DFT results

LaAgSb2O5 [P21] by r²SCAN+rVV10 => formation energy from the elements -1.97 eV per atom
Nb₁₅Al₃Sn₂ [P2/m, no. 10], (010) face by r2SCAN => specific surface energy 2.13 J m⁻²